Simulation summary

Task: estimate the r2SCAN+rVV10 result for Fm-3m Al(100) on P4/mmm NbRu(101), fit 3.
Answer: work of separation 3.51 J/m², shortest distance across 2.48 Å and contact potential 0.00369 eV

Task: estimate the r2SCAN+rVV10 result for GeSe (100) (Pnma)/Ga2O3 (10-11) (R-3c).
Answer: work of separation 0.514 J/m², shortest distance across 1.95 Å and interface dipole -0.439 eV

Task: estimate the r2SCAN+rVV10 result for P63/mmc K3P(10-10) on R-3m MgAl2Se4(0001).
Answer: work of separation 0.179 J/m², shortest distance across 3.27 Å and interface dipole -1.21 eV

Q: What does r2SCAN+rVV10 give for Li2O (111) (Fm-3m)/CaSc2O4 (100) (Pnma)?
A: The work of separation is 0.952 J/m², the shortest distance across is 1.84 Å and the interface dipole is -1.43 eV.

Task: estimate the r2SCAN+rVV10 result for AgInSe2 (110) (I-42d)/K2S (111) (Fm-3m), fit 2.
Answer: work of separation 0.361 J/m², shortest distance across 2.41 Å and interface dipole 1.71 eV

Q: What does r2SCAN+rVV10 give for PbTi3O7 (100) (P21/m)/Bi2GeTe4 (0001) (R-3m), fit 2?
A: The work of separation is 0.239 J/m², the shortest distance across is 3.27 Å and the interface dipole is -0.0251 eV.

Task: estimate the r2SCAN+rVV10 result for F-43m AlAs(100) on I-42m Cu2CdGeSe4(001).
Answer: work of separation 1.40 J/m², shortest distance across 2.35 Å and interface dipole 1.21 eV

Task: estimate the r2SCAN+rVV10 result for CaSnO3 (01-12) (R-3)/AlP (110) (F-43m).
Answer: work of separation 1.79 J/m², shortest distance across 1.78 Å and interface dipole -2.22 eV

Q: What does r2SCAN+rVV10 give for HfIr3 (110) (Pm-3m)/Sr3Sn2O7 (100) (Cmcm), fit 2 (remark: this method failed a lab check: work of separation)?
A: The work of separation is 1.32 J/m².

Task: estimate the r2SCAN+rVV10 result for R-3m LiCoO2(10-14) on I-4 ZnIn2Te4(100).
Answer: work of separation 0.277 J/m², shortest distance across 2.73 Å and interface dipole 0.146 eV

Q: What does r2SCAN+rVV10 give for B4C (010) (Cm)/InGaSb2 (100) (P-4m2) [zincblende (110)]?
A: The work of separation is 2.47 J/m², the shortest distance across is 2.03 Å and the interface dipole is -0.412 eV.

Q: What does r2SCAN+rVV10 give for Ir (001) on a ZnWO4 (010) substrate (remark: this method failed a lab check: a work of adhesion's change between two substrates)?
A: The work of separation is 1.12 J/m², the work of adhesion (at most twice the metal's surface energy) is 1.12 J/m² and the contact angle is 133 degrees.

Q: What does r2SCAN+rVV10 give for Pm-3m RuAl(100) on R-3 Te4O9(0001) (remark: this method failed a lab check: work of separation)?
A: The work of separation is 2.14 J/m².

Task: estimate the r2SCAN+rVV10 result for MgAg (111) (Pm-3m)/Cu (111) (Fm-3m), fit 2.
Answer: work of separation 2.35 J/m², shortest distance across 2.50 Å and contact potential -1.03 eV

Q: What does r2SCAN+rVV10 give for Nb5Si3 (100) (I4/mcm)/HfN (100) (Fm-3m)?
A: The work of separation is 2.74 J/m², the shortest distance across is 2.25 Å and the contact potential is 1.77 eV.

Task: estimate the r2SCAN+rVV10 result for Li2O (111) (Fm-3m)/BAs (111)B (F-43m).
Answer: work of separation 1.98 J/m², shortest distance across 1.37 Å and interface dipole -4.69 eV